Simulation summary

ωB97M-V//r²SCAN+rVV10 gives the ligand transfer F* + TiCl4 → Cl* + TiFCl3, which hands Cl to a top Al atom (originally bonded to 5 F) on (11-20) face of alpha-AlF₃ (1.39 nm² surface cell) (remark: not checked against measurements; a ligand has nearly transferred in the adsorbed state) a pre-reaction adsorption energy, negative for a bound state of -1.54 eV.

r²SCAN+rVV10//rev-vdW-DF2 gives BF₂_ads on rhodium (111) (remark: the same calculation in rev-vdW-DF2 missed its lab check; the slab's lower magnetic state isn't used) a formation energy relative to HF(g), BH₃(g) and H₂(g) of -3.76 eV.